We ran SevenNet-0 (machine-learned potential) on the (110) surface of ScHfIrCu in #216 (film 9.1 angstroms in thickness) and found that its specific surface energy is 1.17 J/m2.
We ran HISS on Pd substituting for Cu in NbCuAl2 in P4/mmm (1 in 8) and found that its N(E) within ~0.4 eV of E_F is 0.218 states/eV per atom.